Relaxed structures from a DFT study of these cases:
- Zn on Ga's site with added H near the interface of Al2O3 on cation-terminated In0.5Ga0.5As(001)
- Zn on Ga's site near the interface of Al2O3 on cation-terminated In0.5Ga0.5As(001)

They can include metastable forms and reference structures, such as a clean host or a free molecule. Learned potentials proposed many of the starting structures, and made any amorphous part.

A periodic cell (Al58As48Ga27H3In28O98Zn), relaxed in r2SCAN:
263
Lattice="11.849 0 0 0 11.7451 0 0.4268 0.5867 31.418" pbc="T T T"
In 6.544 5.627 0.02
In 0.475 0.11 0.061
Ga 9.111 3.133 0.101
O 7.889 10.594 0.133
Ga 2.677 3.306 0.242
In 11.447 6.605 0.275
In 6.146 0.064 0.454
Ga 2.926 9.172 0.863
Ga 8.991 9.277 0.851
As 4.401 4.742 1.512
As 7.663 1.814 1.654
As 10.274 4.712 1.662
As 7.552 7.467 1.746
As 1.697 1.665 1.827
As 1.566 7.467 1.828
As 10.566 10.78 1.885
As 4.441 10.633 2.008
In 0.069 3.222 3.118
In 5.941 3.272 3.074
Ga 9.038 0.372 3.214
Ga 3.127 6.084 3.183
Ga 8.904 6.077 3.243
In 6.021 8.966 3.28
In 0.104 9.116 3.314
Ga 3.025 0.351 3.396
As 1.712 4.64 4.626
As 7.657 10.551 4.613
As 4.482 1.804 4.715
As 10.325 1.841 4.705
As 7.54 4.631 4.689
As 4.354 7.595 4.724
As 10.319 7.576 4.672
As 1.707 10.548 4.792
In 6.058 0.249 6.126
Ga 3.058 3.224 6.149
In 0.121 6.131 6.111
Ga 8.982 9.092 6.115
In 11.901 0.311 6.152
Ga 8.944 3.231 6.175
In 5.994 6.14 6.162
Ga 3.051 9.082 6.224
As 7.612 1.733 7.638
As 1.68 1.762 7.607
As 4.4 4.68 7.635
As 10.348 4.688 7.603
As 1.672 7.604 7.641
As 7.601 7.652 7.586
As 4.444 10.561 7.629
As 10.326 10.551 7.612
Ga 8.993 6.195 9.02
Ga 3.039 0.283 9.054
Ga 8.978 0.27 9.094
In 6.007 3.212 9.09
In 11.929 3.212 9.096
Ga 3.045 6.143 9.091
In 6.016 9.083 9.11
In 11.913 9.082 9.093
As 4.382 1.749 10.532
As 7.612 4.767 10.484
As 1.666 10.573 10.527
As 10.348 1.726 10.576
As 1.664 4.707 10.558
As 4.418 7.587 10.562
As 10.343 7.583 10.561
As 7.638 10.53 10.573
Ga 9.017 3.341 11.905
In 5.98 0.247 11.957
Ga 3.023 3.232 11.99
Ga 8.981 9.025 12.034
Ga 3.001 9.055 11.955
In 11.941 0.25 12.081
In 11.938 6.145 12.087
In 6.042 6.164 12.071
As 7.397 2.061 13.242
As 4.383 10.496 13.374
As 1.657 1.824 13.481
As 4.395 4.678 13.477
As 1.681 7.644 13.538
As 10.351 10.448 13.472
As 10.36 4.641 13.553
As 7.654 7.592 13.578
H 8.386 1.231 14.042
Ga 3.067 0.282 14.754
Ga 3.052 6.136 14.935
In 5.994 9.138 14.912
In 11.831 8.975 15.049
In 11.945 3.213 15.122
In 5.903 3.265 15.071
Ga 9.021 6.079 15.067
Zn 9.328 11.712 15.231
As 1.606 10.708 16.214
As 4.5 1.464 16.341
As 7.424 10.78 16.321
As 4.499 7.564 16.386
As 7.661 4.547 16.535
As 1.779 4.723 16.491
As 10.421 1.621 16.574
As 10.377 7.453 16.682
Ga 2.904 9.064 17.412
Ga 8.726 9.119 17.503
Ga 3.087 2.919 17.634
In 6.418 6.443 17.803
Ga 8.9 2.835 18.047
In 0.455 0.5 18.051
O 1.534 8.009 18.156
In 6.109 0.379 18.3
In 0.496 6.197 18.311
O 7.39 8.144 18.424
O 1.663 2.129 18.607
O 7.875 1.499 18.941
O 4.362 3.335 18.945
H 9.594 3.779 19.064
O 2.824 10.032 19.093
O 8.756 10.168 19.132
O 3.392 6.024 19.514
O 4.362 0.7 19.603
Al 1.368 8.994 19.592
O 5.738 10.237 19.7
O 0.755 4.63 19.768
Al 4.602 4.841 19.794
O 6.093 5.83 19.8
Al 7.236 9.296 19.779
O 11.512 9.333 19.832
O 11.698 11.753 19.979
Al 1.183 2.963 20.081
Al 10.213 10.644 20.131
Al 4.06 10.787 20.153
O 11.814 6.961 20.475
Al 4.406 2.247 20.578
Al 8.045 1.476 20.759
O 11.495 2.504 20.82
O 6.305 2.204 20.906
Al 3.127 6.818 20.998
O 2.289 8.323 20.95
O 9.608 0.494 21.121
O 2.632 2.933 21.097
O 7.226 8.211 21.214
Al 0.493 5.517 21.253
Al 11.032 8.344 21.34
O 4.786 4.026 21.38
Al 6.23 6.715 21.367
O 9.619 9.55 21.424
O 8.597 3.097 21.513
Al 11.458 0.847 21.641
O 3.219 10.619 21.806
Al 10.328 3.286 21.945
Al 6.74 3.69 21.916
O 7.377 11.923 21.925
O 2.157 5.664 21.998
O 4.581 6.931 21.99
O 4.336 1.197 22.174
O 10.994 4.909 22.236
O 1.283 0.925 22.393
Al 3.104 4.08 22.442
O 6.96 5.439 22.366
O 9.926 7.392 22.476
Al 8.526 8.555 22.506
O 0.366 9.053 22.525
Al 2.184 9.249 22.473
Al 6.017 1.087 22.613
Al 9.012 11.489 22.812
Al 2.906 12.107 22.823
O 10.893 11.445 23.043
O 11.044 2.316 23.251
O 6.548 2.697 23.366
Al 10.313 6.028 23.492
O 1.638 3.746 23.612
O 2.909 8.097 23.638
O 4.192 4.749 23.702
O 8.58 9.964 23.681
Al 1.076 2.058 23.797
Al 3.837 6.557 23.805
O 7.635 7.685 23.842
Al 11.834 10.221 23.824
O 8.863 1.167 23.954
Al 7.307 5.985 24.051
O 1.818 10.329 24.075
O 8.984 5.172 24.244
O 6.197 0.457 24.38
O 2.831 1.285 24.362
O 11.785 6.358 24.444
Al 7.357 1.775 24.609
Al 1.215 5.104 24.733
O 5.31 6.803 24.739
Al 10.344 1.668 24.899
Al 8.201 8.934 25.105
Al 2.429 8.976 25.103
O 12.122 1.444 25.238
Al 5.071 4.649 25.247
O 11.047 9.547 25.242
O 6.832 4.782 25.256
O 2.662 5.937 25.258
O 6.378 9.537 25.396
O 9.5 7.558 25.562
Al 8.567 4.133 25.714
Al 11.43 7.762 25.71
O 10.265 3.348 25.784
Al 3.723 1.457 25.887
Al 5.422 8.152 25.898
Al 6.102 11.218 25.854
O 4.659 3.02 25.969
O 7.855 2.514 26.078
O 1.271 8.306 26.22
O 3.754 8.75 26.223
O 1.064 4.296 26.314
O 9.776 12.233 26.274
O 4.597 11.795 26.544
O 8.614 9.693 26.703
Al 10.31 10.497 26.703
Al 0.767 1.039 26.846
O 4.562 5.352 26.912
Al 2.649 5.099 27.025
O 2.422 1.483 27.127
Al 11.446 3.656 27.092
Al 9.403 6.64 27.063
O 11.167 6.555 27.056
O 6.595 7.464 27.087
O 12.122 11.165 27.067
O 6.971 12.041 27.206
O 8.754 5.028 27.261
Al 8.485 1.263 27.368
Al 2.623 8.087 27.603
Al 4.887 3.654 27.74
O 11.575 2.06 27.874
O 1.944 6.443 27.99
Al 7.649 8.826 28.039
Al 5.624 6.323 28.133
O 3.133 3.802 28.213
O 10.84 9.442 28.216
O 4.188 7.551 28.415
O 6.074 9.703 28.444
Al 5.437 12.092 28.355
O 4.941 2.081 28.472
O 8.837 2.65 28.546
O 6.297 4.602 28.481
Al 12.133 6.196 28.454
O 8.883 7.452 28.473
Al 12.228 10.408 28.627
Al 8.042 4.205 28.725
O 11.77 4.485 28.691
O 1.977 9.515 28.695
Al 3.107 1.946 28.761
O 9.254 12.033 28.818
O 3.732 11.893 29.149
Al 10.567 1.41 29.227
Al 5.211 8.558 29.436
Al 10.008 8.465 29.465
O 8.451 9.488 29.529
O 6.206 7.107 29.749
O 11.451 7.174 29.683
O 11.762 11.767 29.723
Al 3.04 10.466 29.766
Al 8.091 11.148 29.791
O 6.536 12.018 29.833
O 1.742 2.124 29.92
Al 0.656 3.528 30.023
O 8.347 4.743 30.437
O 10.909 2.671 30.575
O 4.196 9.374 30.591
H 4.146 3.245 30.693
O 1.506 4.646 31.069
O 10.474 8.808 31.184
O 2.15 10.774 31.25

A periodic cell (Al58As48Ga27H3In28O98Zn, charge -1, net moment 1 μB), relaxed in r2SCAN:
263
Lattice="11.849 0 0 0 11.7451 0 0.4268 0.5867 31.418" pbc="T T T"
In 0.468 0.116 0.048
In 6.627 5.516 0
Ga 9.156 3.121 0.079
O 7.916 10.61 0.12
Ga 2.678 3.4 0.317
In 11.424 6.597 0.302
In 6.166 0.069 0.442
Ga 2.92 9.174 0.871
Ga 8.978 9.274 0.889
As 4.289 4.912 1.547
As 7.633 1.865 1.641
As 10.231 4.725 1.683
As 1.657 1.696 1.822
As 7.477 7.539 1.756
As 1.508 7.519 1.862
As 10.536 10.826 1.884
As 4.424 10.67 1.998
In 5.867 3.376 2.99
In 11.881 3.247 3.128
Ga 8.982 0.405 3.211
Ga 3.004 6.104 3.248
Ga 8.835 6.143 3.225
In 5.999 9.021 3.309
In 0.055 9.175 3.326
Ga 2.996 0.392 3.381
As 4.448 1.871 4.687
As 10.278 1.869 4.712
As 1.61 4.669 4.696
As 7.487 4.668 4.669
As 4.297 7.647 4.734
As 10.268 7.622 4.679
As 7.611 10.609 4.657
As 1.681 10.593 4.799
In 6.001 0.323 6.123
Ga 3.006 3.251 6.146
In 5.95 6.184 6.142
In 11.888 6.181 6.144
Ga 8.935 9.126 6.126
In 11.867 0.349 6.151
Ga 8.883 3.266 6.162
Ga 3.017 9.125 6.236
As 1.648 1.789 7.629
As 4.347 4.723 7.618
As 10.276 4.72 7.619
As 7.556 7.676 7.605
As 4.403 10.616 7.641
As 10.291 10.585 7.617
As 7.564 1.776 7.653
As 1.625 7.648 7.654
Ga 8.93 6.205 9.044
Ga 3.007 0.318 9.084
Ga 8.936 0.293 9.089
In 5.929 3.247 9.072
In 11.873 3.242 9.081
Ga 3.01 6.185 9.08
In 5.98 9.136 9.105
In 11.874 9.126 9.103
As 1.645 4.718 10.542
As 7.517 4.78 10.492
As 4.369 1.77 10.569
As 10.299 1.76 10.569
As 4.381 7.632 10.559
As 10.304 7.608 10.571
As 1.624 10.612 10.557
As 7.594 10.572 10.584
Ga 8.809 3.24 11.883
In 6.039 0.364 12.032
Ga 3.021 3.278 11.99
In 11.983 6.212 12.043
Ga 2.982 9.1 11.959
Ga 8.966 9.084 12.03
In 11.855 0.264 12.088
In 6.001 6.219 12.073
As 10.115 4.832 13.349
As 4.389 10.543 13.354
As 1.644 1.832 13.46
As 7.619 1.859 13.483
As 4.394 4.701 13.482
As 10.27 10.508 13.517
As 1.667 7.693 13.562
As 7.61 7.66 13.587
H 10.759 3.724 14.187
Ga 3.075 0.297 14.743
Zn 8.993 0.355 14.856
Ga 3.077 6.181 14.917
In 5.984 9.231 14.94
In 5.964 3.228 14.968
In 11.787 9.044 15.044
Ga 8.922 6.152 15.109
In 0.395 3 15.453
As 1.609 10.726 16.213
As 4.518 1.493 16.309
As 7.489 10.838 16.314
As 4.51 7.604 16.383
As 7.627 4.556 16.534
As 10.364 1.558 16.55
As 1.864 4.818 16.571
As 10.373 7.482 16.677
Ga 2.9 9.076 17.407
Ga 8.742 9.164 17.498
Ga 3.141 2.925 17.643
In 6.42 6.473 17.804
Ga 8.931 2.869 18.039
In 0.448 0.492 18.059
O 1.538 8.018 18.164
In 6.134 0.389 18.27
In 0.433 6.24 18.338
O 7.403 8.175 18.41
O 1.67 2.146 18.573
O 7.909 1.525 18.93
O 4.41 3.333 18.949
H 9.621 3.825 19.049
O 2.838 10.042 19.093
O 8.779 10.179 19.149
O 3.441 6.024 19.514
O 4.387 0.701 19.583
Al 1.393 9.007 19.599
O 5.752 10.229 19.711
O 0.775 4.64 19.76
Al 4.646 4.84 19.797
O 6.132 5.834 19.8
Al 7.255 9.305 19.783
O 11.533 9.331 19.842
O 11.732 11.749 19.99
Al 1.206 2.972 20.063
Al 10.239 10.648 20.143
Al 4.085 10.789 20.147
O 11.82 6.955 20.481
Al 4.44 2.242 20.571
Al 8.077 1.47 20.746
O 11.521 2.504 20.799
O 6.335 2.193 20.899
O 2.311 8.315 20.948
Al 3.161 6.815 20.995
O 9.641 0.493 21.119
O 2.659 2.934 21.077
O 7.258 8.208 21.21
Al 0.521 5.513 21.255
Al 11.054 8.345 21.35
O 4.819 4.016 21.378
Al 6.262 6.713 21.37
O 9.645 9.556 21.438
O 8.627 3.092 21.504
Al 11.485 0.858 21.657
O 3.248 10.607 21.802
Al 10.357 3.283 21.934
Al 6.771 3.678 21.912
O 7.407 11.904 21.901
O 2.187 5.659 21.988
O 4.612 6.928 21.99
O 4.366 1.183 22.155
O 11.025 4.902 22.238
O 1.32 0.917 22.383
Al 3.133 4.073 22.434
O 6.987 5.428 22.358
O 9.953 7.388 22.476
Al 8.55 8.547 22.509
O 0.395 9.044 22.528
Al 2.212 9.239 22.476
Al 6.049 1.069 22.594
Al 9.04 11.466 22.802
Al 2.939 12.096 22.815
O 10.922 11.429 23.044
O 11.08 2.283 23.217
O 6.577 2.675 23.354
Al 10.342 6.025 23.496
O 1.666 3.736 23.6
O 2.937 8.085 23.637
O 4.219 4.738 23.697
O 8.599 9.95 23.685
Al 1.123 2.043 23.794
Al 3.864 6.545 23.812
O 7.66 7.666 23.834
Al 11.864 10.21 23.833
O 8.89 1.153 23.929
Al 7.338 5.966 24.044
O 1.85 10.319 24.075
O 9.013 5.147 24.213
O 2.869 1.282 24.348
O 11.821 6.343 24.44
O 6.226 12.174 24.352
Al 7.383 1.749 24.595
Al 1.249 5.088 24.736
O 5.337 6.784 24.744
Al 10.38 1.633 24.874
Al 8.223 8.91 25.108
Al 2.46 8.966 25.105
O 12.159 1.405 25.215
Al 5.102 4.639 25.247
O 6.866 4.757 25.238
O 11.075 9.522 25.241
O 2.695 5.923 25.258
O 6.399 9.51 25.385
O 9.534 7.524 25.543
O 10.311 3.317 25.74
Al 8.611 4.102 25.677
Al 11.466 7.744 25.714
Al 6.118 11.191 25.83
Al 3.754 1.446 25.882
Al 5.446 8.13 25.914
O 4.695 3.004 25.956
O 7.892 2.488 26.056
O 1.303 8.289 26.214
O 3.782 8.737 26.222
O 9.806 12.191 26.233
O 1.098 4.272 26.305
O 4.616 11.77 26.515
O 8.639 9.659 26.701
Al 10.334 10.466 26.711
Al 0.797 1.012 26.834
O 4.601 5.333 26.915
Al 2.682 5.08 27.036
O 2.45 1.467 27.112
Al 11.472 3.634 27.077
O 11.204 6.548 27.061
Al 9.439 6.621 27.057
O 6.635 7.436 27.074
O 12.149 11.138 27.061
O 8.821 4.993 27.213
O 6.992 12.013 27.172
Al 8.522 1.204 27.329
Al 2.651 8.069 27.611
Al 4.934 3.629 27.734
O 11.604 2.036 27.842
O 1.965 6.424 27.99
Al 7.664 8.794 28.046
Al 5.68 6.295 28.142
O 3.176 3.78 28.205
O 10.861 9.422 28.222
Al 5.463 12.056 28.345
O 6.373 4.556 28.439
O 4.216 7.529 28.403
O 6.08 9.674 28.436
O 4.969 2.049 28.453
O 8.939 2.583 28.477
Al 12.155 6.179 28.474
O 8.912 7.432 28.461
Al 0.398 10.394 28.632
Al 8.131 4.142 28.665
O 11.799 4.461 28.674
O 1.997 9.497 28.692
Al 3.135 1.927 28.754
O 9.282 11.975 28.776
O 3.76 11.864 29.128
Al 10.562 1.411 29.191
Al 10.02 8.447 29.478
Al 5.231 8.524 29.451
O 8.457 9.463 29.527
O 6.24 7.081 29.735
O 11.471 7.169 29.695
O 11.771 11.76 29.706
Al 3.061 10.448 29.766
Al 8.12 11.127 29.786
O 6.567 12.001 29.811
O 1.77 2.108 29.899
Al 0.685 3.509 30.019
O 8.552 4.677 30.295
O 10.95 2.634 30.564
O 4.202 9.349 30.597
H 4.131 3.304 30.759
O 1.492 4.658 31.058
O 10.456 8.797 31.203
O 2.16 10.782 31.236

A periodic cell (Al58As48Ga27H3In28O98Zn, charge -2), relaxed in r2SCAN:
263
Lattice="11.849 0 0 0 11.7451 0 0.4268 0.5867 31.418" pbc="T T T"
In 6.537 5.64 0.028
In 0.479 0.113 0.082
Ga 9.102 3.137 0.094
O 7.886 10.601 0.133
Ga 2.685 3.317 0.252
In 11.432 6.616 0.28
In 6.142 0.073 0.459
Ga 2.924 9.177 0.868
Ga 8.983 9.281 0.86
As 4.396 4.753 1.511
As 7.66 1.825 1.649
As 10.265 4.713 1.653
As 7.541 7.477 1.749
As 1.694 1.681 1.829
As 1.558 7.475 1.823
As 10.561 10.784 1.885
As 4.436 10.641 2.007
In 0.062 3.232 3.135
In 5.94 3.285 3.086
Ga 9.034 0.378 3.224
Ga 3.113 6.091 3.194
Ga 8.894 6.078 3.247
In 6.014 8.978 3.299
In 0.099 9.122 3.327
Ga 3.019 0.359 3.402
As 1.704 4.649 4.634
As 7.653 10.562 4.615
As 4.477 1.81 4.707
As 10.32 1.847 4.707
As 7.533 4.642 4.695
As 4.343 7.6 4.722
As 10.312 7.571 4.66
As 1.702 10.558 4.792
In 6.052 0.266 6.142
In 0.101 6.132 6.135
Ga 8.973 9.078 6.117
In 11.901 0.323 6.174
Ga 3.062 3.229 6.165
Ga 8.938 3.23 6.196
In 5.981 6.15 6.186
Ga 3.041 9.088 6.238
As 1.686 1.775 7.615
As 7.582 1.757 7.641
As 4.399 4.677 7.645
As 10.313 4.71 7.61
As 1.658 7.612 7.643
As 7.59 7.659 7.591
As 10.322 10.534 7.585
As 4.436 10.57 7.627
Ga 8.956 0.249 9.055
Ga 3.05 0.293 9.086
In 11.911 3.234 9.091
Ga 3.038 6.146 9.099
Ga 8.882 6.138 9.091
In 6.007 9.095 9.125
In 11.909 9.098 9.118
In 6.071 3.314 9.171
As 10.388 1.641 10.468
As 4.416 1.773 10.52
As 10.317 7.58 10.532
As 1.691 10.561 10.544
As 7.781 4.612 10.634
As 1.658 4.705 10.562
As 4.436 7.566 10.562
As 7.63 10.544 10.569
In 6.046 0.337 11.996
Ga 3.043 3.224 11.999
In 6.13 6.1 11.982
Ga 3.032 9.045 11.957
Ga 9.003 9.04 12.037
In 11.915 0.239 12.093
In 11.932 6.179 12.069
Ga 9.498 2.705 12.53
As 4.411 10.52 13.34
H 10.559 1.821 13.396
As 4.421 4.708 13.438
As 1.668 1.824 13.476
As 1.679 7.665 13.535
As 10.283 10.489 13.504
As 7.534 1.767 13.551
As 10.389 4.752 13.611
As 7.626 7.613 13.559
Ga 3.091 0.288 14.73
Zn 8.956 0.297 14.896
Ga 3.064 6.137 14.907
In 5.989 9.168 14.907
In 5.951 3.25 14.972
In 11.8 9.023 15.02
In 11.91 3.219 15.114
Ga 8.993 6.133 15.068
As 1.606 10.725 16.196
As 4.515 1.496 16.311
As 7.465 10.753 16.33
As 4.49 7.578 16.37
As 10.348 1.586 16.505
As 7.649 4.557 16.512
As 1.809 4.705 16.467
As 10.389 7.472 16.68
Ga 2.889 9.075 17.39
Ga 8.74 9.111 17.507
Ga 3.093 2.915 17.61
In 6.414 6.448 17.772
In 0.398 0.538 17.987
Ga 8.917 2.839 18.009
In 6.114 0.377 18.227
In 0.503 6.181 18.24
O 1.539 8 18.158
O 7.406 8.123 18.436
O 1.661 2.124 18.594
O 7.867 1.512 18.93
O 4.359 3.328 18.95
H 9.572 3.775 19.067
O 2.812 10.032 19.091
O 8.751 10.157 19.157
O 3.401 6.024 19.515
O 4.386 0.689 19.603
Al 1.367 8.987 19.584
O 5.714 10.187 19.725
O 0.754 4.639 19.752
Al 4.611 4.841 19.778
O 6.098 5.832 19.794
Al 7.224 9.285 19.768
O 11.515 9.339 19.845
O 11.69 11.76 19.948
Al 1.188 2.972 20.056
Al 10.213 10.643 20.118
Al 4.061 10.777 20.135
O 11.825 6.981 20.494
Al 4.411 2.246 20.553
Al 8.047 1.483 20.733
O 11.509 2.508 20.824
O 6.308 2.211 20.91
Al 3.133 6.826 20.988
O 2.296 8.332 20.953
O 9.615 0.508 21.116
O 2.63 2.939 21.088
Al 0.5 5.527 21.232
O 7.239 8.21 21.22
Al 11.04 8.354 21.346
O 4.79 4.035 21.375
Al 6.234 6.718 21.351
O 8.601 3.104 21.512
O 9.636 9.575 21.45
Al 11.469 0.836 21.596
O 3.218 10.633 21.808
Al 10.334 3.288 21.935
Al 6.744 3.7 21.903
O 7.385 11.935 21.92
O 2.165 5.672 21.995
O 4.586 6.941 21.989
O 4.338 1.221 22.171
O 11.002 4.914 22.223
O 1.279 0.932 22.386
Al 3.114 4.085 22.424
O 6.967 5.449 22.361
O 9.925 7.403 22.482
Al 8.528 8.567 22.504
O 0.372 9.062 22.536
Al 2.188 9.261 22.469
Al 6.023 1.107 22.588
Al 9.022 11.492 22.792
Al 2.91 12.129 22.805
O 10.904 11.464 23.039
O 11.044 2.355 23.27
O 6.555 2.713 23.361
Al 10.323 6.026 23.473
O 1.646 3.751 23.608
O 2.912 8.109 23.639
O 4.192 4.76 23.696
O 8.577 9.977 23.684
Al 1.061 2.071 23.781
Al 3.838 6.567 23.783
O 7.635 7.695 23.85
Al 11.839 10.237 23.821
O 8.873 1.165 23.95
Al 7.325 5.991 24.038
O 1.816 10.337 24.087
O 8.995 5.181 24.243
O 6.199 0.47 24.369
O 2.831 1.292 24.355
O 11.784 6.361 24.443
Al 7.367 1.78 24.588
Al 1.217 5.107 24.723
O 5.295 6.812 24.742
Al 10.345 1.68 24.893
Al 8.199 8.947 25.102
Al 2.425 8.982 25.101
O 12.124 1.451 25.233
Al 5.071 4.676 25.239
O 11.048 9.56 25.24
O 6.834 4.802 25.252
O 2.658 5.943 25.255
O 6.374 9.551 25.395
O 9.5 7.575 25.569
Al 8.566 4.143 25.713
Al 11.426 7.769 25.705
O 10.262 3.356 25.797
Al 6.106 11.237 25.844
Al 3.726 1.473 25.873
Al 5.417 8.163 25.892
O 4.655 3.041 25.962
O 7.854 2.522 26.058
O 1.268 8.312 26.22
O 3.75 8.76 26.226
O 9.779 0.501 26.278
O 1.061 4.302 26.309
O 4.603 11.813 26.536
O 8.611 9.708 26.699
Al 10.309 10.508 26.695
Al 0.774 1.046 26.836
O 4.557 5.369 26.909
Al 2.645 5.108 27.015
O 2.427 1.493 27.119
Al 11.449 3.66 27.094
O 11.164 6.561 27.056
Al 9.401 6.653 27.063
O 6.588 7.479 27.085
O 12.129 11.173 27.064
O 6.977 12.051 27.203
O 8.741 5.047 27.258
Al 8.485 1.285 27.367
Al 2.622 8.093 27.601
Al 4.882 3.667 27.732
O 11.579 2.061 27.87
O 1.941 6.45 27.987
Al 7.643 8.844 28.034
Al 5.617 6.338 28.133
O 3.129 3.812 28.206
O 10.84 9.453 28.209
Al 5.442 12.104 28.35
O 4.182 7.561 28.419
O 6.066 9.715 28.439
O 4.941 2.093 28.463
O 8.79 2.671 28.531
O 6.283 4.621 28.48
Al 12.131 6.203 28.455
O 8.879 7.468 28.47
Al 12.236 10.407 28.619
Al 8.026 4.226 28.723
O 11.772 4.49 28.69
O 1.983 9.521 28.693
Al 3.107 1.956 28.756
O 9.264 12.059 28.827
O 3.736 11.901 29.141
Al 10.609 1.387 29.237
Al 5.21 8.569 29.436
Al 10.004 8.48 29.461
O 8.45 9.512 29.513
O 6.208 7.122 29.746
O 11.451 7.189 29.678
O 11.781 11.757 29.725
Al 3.044 10.477 29.767
Al 8.096 11.17 29.794
O 6.537 12.031 29.828
O 1.737 2.123 29.906
Al 0.66 3.531 30.024
O 8.343 4.76 30.43
O 10.911 2.669 30.562
O 4.197 9.385 30.589
H 4.134 3.239 30.688
O 1.514 4.651 31.058
O 10.463 8.819 31.178
O 2.154 10.782 31.247
